{"compound": "H-terminated Si(100)-(2×1) (one H per dimer atom)", "system": "etch step (*Si)2(*SiH)SiH + HCl(g) → (*Si)(*SiH)SiHCl + *SiH (HCl breaking the Si-Si back bond; biaxially strained by +2%), 1.23 nm² slab model", "method": "transition-state theory on HSE06-D3(BJ)//r2SCAN+rVV10 with a ωB97M-V cluster correction", "remark": "r2SCAN+rVV10 missed its lab check on barriers", "log10 of the reaction rate per free site in s⁻¹ from the gas phase at 1 Torr and 25 °C": -16.9, "log10 of the reaction rate per free site in s⁻¹ from the gas phase at 1 Torr and 250 °C": -8.3, "log10 of the reaction rate per free site in s⁻¹ from the gas phase at 1 Torr and 600 °C": -3.6, "log10 of the rate constant in s⁻¹ for reaction from the adsorbed state at 25 °C": -10.9, "log10 of the rate constant in s⁻¹ for reaction from the adsorbed state at 250 °C": -1.1}
{"compound": "α-cristobalite SiO2(101) surface with 4.9 single silanols/nm²", "system": "etch step (*NH)2(*O)SiF + H2O(g) → (*NH)2SiF(OH) + *OH (H2O breaking the Si-O back bond; NH in place of two of the site's O neighbours), 1.63 nm² slab model", "method": "transition-state theory on HSE06-D3(BJ)//r2SCAN+rVV10 with a ωB97M-V cluster correction", "remark": "r2SCAN+rVV10 missed its lab check on barriers", "log10 of the reaction rate per free site in s⁻¹ from the gas phase at 1 Torr and 25 °C": -21.4, "log10 of the reaction rate per free site in s⁻¹ from the gas phase at 1 Torr and 250 °C": -11.5, "log10 of the reaction rate per free site in s⁻¹ from the gas phase at 1 Torr and 600 °C": -6.1, "log10 of the rate constant in s⁻¹ for reaction from the adsorbed state at 25 °C": -21.0, "log10 of the rate constant in s⁻¹ for reaction from the adsorbed state at 250 °C": -6.9, "log10 of the rate constant in s⁻¹ for reaction from the adsorbed state at 600 °C": 0.6}